Within r²SCAN+U, Ni19O20 in P-3m1 is found to have a crystal density of 6.44 g cm⁻³, an E_hull (compound itself excluded from the hull) of 62 meV/atom and a DOS at the Fermi level of 0.03 per eV per atom.
Within r2SCAN meta-GGA, tetragonal PmAg4Zn2 in I4/mmm, tetragonal is found to have a crystal density of 9.09 g cm⁻³, an E_hull (compound itself excluded from the hull) of 28 meV/atom and a DOS at the Fermi level of 0.51 per eV per atom.
tetragonal CsCrCl2F in I4/mcm, tetragonal was studied in r²SCAN+rVV10, where its crystal density equals 3.86 g cm⁻³ and its cohesive energy per atom equals 3.82 eV atom⁻¹.
Within r2SCAN meta-GGA, tetragonal magnesium tin nitride in I-42d, tetragonal is found to have a crystal density of 5.09 g cm⁻³, an E_hull (compound itself excluded from the hull) of 21 meV/atom and a cohesive energy per atom of 4.12 eV atom⁻¹.